DFT results

Within PBE0-D3(BJ), gaseous RhI2 (remark: a ground state's spin is unsure) is found to have a permanent dipole moment of 0.00 D, an energy of the highest occupied molecular orbital of -7.59 eV, a computed HOMO–LUMO gap of 2.91 eV, an E_ZPE of 2.9 kJ/mol, a standard absolute molar entropy, 298 K of 330 J/(mol K) and a harmonic frequency of the strongest IR band of 276 cm-1.
gaseous GaH2Me⁻ (doublet, anion of: dihydrido(methyl)gallium) was studied in ωB97X-D3(BJ), where its Hirshfeld charge on Ga equals -0.19 e, its q_Hirshfeld of each terminal H on the central Ga equals -0.23 e, its Hirshfeld charge on the CH₃ ligand equals -0.36 e, its Ga Hirshfeld spin population equals 0.81, its unpaired spin population on each terminal H of the central Ga from Hirshfeld analysis equals 0.05 and its Hirshfeld spin population on the methyl ligand equals 0.09.